Calculations on hydrogen interstitial close to the amorphous HfO2/amorphous SiO2 interface (0.8 Å inside a-HfO2 from interface 1, coordinated by 1 O (q = +1) or 2 Hf (q = -1)) with hybrid DFT (HSE06) (remark: one site in one model; a metastable level; the H stays a proton, with its electrons on the stack's own atoms; this method missed its lab check) yield a transition level above valence band of amorphous HfO2 (+1/0) of 4.87 eV, a transition level below conduction band of amorphous HfO2 (+1/0) of 0.68 eV, a transition level above valence band of amorphous SiO2 (+1/0) of 5.69 eV, a transition level below conduction band of amorphous SiO2 (+1/0) of 1.78 eV, a transition level above valence band of amorphous HfO2 (0/-1) of 2.43 eV and a transition level below conduction band of amorphous HfO2 (0/-1) of 3.12 eV. With HISS, we obtain for interstitial O near the interface of amorphous HfO2 on amorphous Al2O3 (4.4 Å into the amorphous HfO2 from interface 2, bonded to 1 Hf + 2 O at charge +2, bonded to 3 Hf at charge -2) (remark: one site in one model; the same calculation in HSE06 missed its lab check) a transition level above valence band of amorphous HfO2 (+1/0) of 1.15 eV.